First-principles data

Compound; Case; Functional; Remark; Result
amorphous In-Ga oxide (In:Ga = 2:1); "O atom (neighbours Ga at 1.80 Å (which has 4 O), Ga at 1.82 Å (4 O), In at 2.20 Å (6 O); 2.54 Å from the defect) at an O vacancy (charge +2; the missing O was bonded to 1 In and 2 Ga; nearest metals Ga at 2.6 Å, In at 2.7 Å, In at 2.9 Å, Ga at 2.9 Å and Ga at 3.5 Å)"; HSE06 ΔSCF on r²SCAN geometries; "not checked against measurements; a learned potential made the glass; includes a lasting rearrangement of the glass; without the cell's charged background, about 0.2 eV higher per unit of positive charge"; core-level O 1s binding-energy shift (relative to its element's mean in the defect-free film) 0.64 eV
a-SiO2 surface at a coverage of 4.1 OH/nm²; "band of the rock of CH3 bonded to Si (the highest in wavenumber of 3 such; 2 modes per cell) at the reacting site after the step O-H* + SiMe3(NEt2) → O-SiMe2(NEt2)* + CH4, simulation cell of 1.5 nm²"; rev-vdW-DF2; "not checked against measurements; one small patch, and a learned potential made the glass; the product may have lower forms"; infrared intensity (per cell, field normal to the surface) 26 km/mol
clean monoclinic WO3(001); ordered monolayer of the carboxylic acid C12H22O2 (R-COOH → RCOO* + H*, R = undec-10-enyl, H* on a surface anion); rev-vdW-DF2; "this kind of calculation missed its lab check; at one density or more, protons moved, so the layer isn't quite the equation's product"; packing density with the lowest energy per molecule (out of 1.84 and 3.69) 3.69 molecules/nm²
adsorbed atomic N on rutile GeO2(110) fluorinated to 5.6 terminal plus 5.6 bridging F per nm²; θ = 0.93 nm⁻²; HSE06-D3//r²SCAN+rVV10; "not checked against measurements; depends on the slab's thickness; at best metastable, as a reacted form is lower in r2SCAN+rVV10"; "adsorption energy (negative if bound) -0.07 eV; adsorption energy (against half a free N2 molecule) 4.83 eV"
clean GaN(0001) with N adatoms, strained by −3.0% in its plane; reaction 2 N (adatoms) → N2(g) (desorption of a group V dimer) at two adatoms in neighbouring hollows (bare N and bare N), not counting the cost of moving one adatom there from the 2×2 pattern, 0.99 nm² cell; RPBE//r²SCAN+rVV10; not checked against measurements; reaction energy (to the separated products) -0.44 eV
bare Rh(111) surface; "surface Rh atom (bonded to H and 9 Rh, and to Cl of the adsorbate; 0.1 Å above the adsorbate-free surface's top heavy atom) beside the adsorbed product of the step SiH2Cl* → SiH2* + Cl* (earlier: SiH2Cl2 dissociates at its bond to Cl), θ = 1.01 nm⁻²"; RPBE ΔSCF on r²SCAN+rVV10 geometries; "its lab check passed, but had no case like this; the product may have lower forms"; "core-level Rh 3d5/2 binding energy (from the Fermi level, calibrated to one measured line) 306.87 eV; core-level Rh 3d5/2 binding-energy shift (relative to the substrate's own line) -0.35 eV"
vacancy-compensated N-doped tetragonal Hf0.5Zr0.5O2 (P42/nmc), with N on 3.12% of anion sites and vacancies on 1.56% of O sites; coherent with the (001) plane of the polar phase at 0% biaxial strain, in its own most stable orientation, one SQS supercell (Hf16Zr16O61N2); HSE06 on r²SCAN+rVV10 geometries; the same calculation in r2SCAN+rVV10 missed its lab check; energy relative to the polar Pca21 film 37.4 meV per formula unit
C54-TiSi2(001), restructured from the clean surface, after adsorbing 5.1 I per nm²; reaction I(g) → I(surface), cell area 1.57 nm²; RPBE//r²SCAN+rVV10; "not checked against measurements; a rebuilt layer, which a real surface needn't reach"; mean reaction energy (from zero up to this coverage) -2.51 eV